formula, symmetry, case, theory, result
Zr3CuAl3Ge2, P-62m, "neutral Ge vacancy, 27-atom cell", LDA, mean density of states in a window of roughly ±0.4 eV centred on EF 0.563 states/eV per atom
Hf₂RuRh, Fm-3m, "Ag incorporated on the Rh sublattice (Ag_{Rh}), 1 in 8", PBEsol, mean density of states in a window of roughly ±0.4 eV centred on EF 0.704 states/eV per atom
La₃Pd₄, R-3, "neutral missing Pd atom (V_{Pd}) (site 1 of 3), 28-atom cell", HISS, mean density of states in a window of roughly ±0.4 eV centred on EF 0.540 states/eV per atom
Ta₅WCN₅, Pm, "neutral missing Ta atom (V_{Ta}) (site 5 of 5), 24-atom cell", WC, mean density of states in a window of roughly ±0.4 eV centred on EF 0.245 states/eV per atom
K₂NbSnO₆, Fm-3m, "Pb incorporated on the Sn sublattice (Pb_{Sn}), 1 in 4", r2SCAN+SOC, mean density of states in a window of roughly ±0.4 eV centred on EF 0.518 states/eV per atom
Sc₅Ga₂Sn, Fmmm, "Pb incorporated on the Sn sublattice (Pb_{Sn}), 1 in 4", r2SCAN+rVV10, mean density of states in a window of roughly ±0.4 eV centred on EF 0.926 states/eV per atom
Zr2Mo2C3, P-1, "Cl substituting for C (next to 3 Mo and 3 Zr), 1 in 15", optPBE-vdW, mean density of states in a window of roughly ±0.4 eV centred on EF 0.452 states/eV per atom
SrPt₂Zn₃, P6/mmm, -, r2SCAN, mean density of states in a window of roughly ±0.4 eV centred on EF 0.357 states/eV per atom
Ti₅Mo₃C₂N₂, C2, -, HSE06, mean density of states in a window of roughly ±0.4 eV centred on EF 0.398 states/eV per atom
HfZrTaS6, P3m1, -, r2SCAN, mean density of states in a window of roughly ±0.4 eV centred on EF 0.263 states/eV per atom
Co₂PtTe₄, Fd-3m, -, PBEsol, mean density of states in a window of roughly ±0.4 eV centred on EF 0.427 states/eV per atom
ordered Ta₀.₅Nb₀.₅VO₃, R3, -, PBEsol, mean density of states in a window of roughly ±0.4 eV centred on EF 0.431 states/eV per atom; near-EF spin polarization -3.86 %; largest single-site spin moment (m_max) 1.470 Bohr magnetons